Simulation summary

We ran DFT (r2SCAN) on Ag2Al in Pnma and found that its occupation n_4d per Ag atom is 9.8, its band center ε_4d − E_F of occupied Ag states is -5.56 eV, its occupation n_3p per Al atom is 2.6 and its band center ε_3p − E_F of occupied Al states is -3.73 eV.
When La5In2Ge2 in Cmce is calculated with DFT (r2SCAN), the occupation n_5d per La atom is 2.1, the band center ε_5d − E_F of occupied La states is -1.53 eV, the occupation n_4f per La atom is 0.1, the band center ε_4f − E_F of occupied La states is -1.02 eV, the occupation n_5s per In atom is 1.3 and the band center ε_5s − E_F of occupied In states is -5.16 eV.